gas-phase reaction Ta(CH3)2(OH)Cl2 + H2O → Ta(CH3)(OH)2Cl2 + CH4 by PBE0-D3(BJ)//ωB97X-D3(BJ) (remark: the same calculation in ωB97M-V missed its lab check on activation energies) → enthalpy of the singlet transition state relative to the separated reactants at 298 K 25.4 kJ/mol